DFT results

## wurtzite ZnO co-doped with Li (16.7% of cation sites) and Ga (16.7% of cation sites), zero pressure, one Zn32Li8Ga8O48 SQS
r2SCAN+rVV10 results
mean Born effective charge of zinc at right angles to the c axis: 2.04 e
average cc component of the Born effective charge tensor of Zn: 2.09 e
mean Born effective charge of lithium at right angles to the c axis: 1.02 e
average cc component of the Born effective charge tensor of Li: 1.05 e
mean Born effective charge of gallium at right angles to the c axis: 2.76 e
average cc component of the Born effective charge tensor of Ga: 2.85 e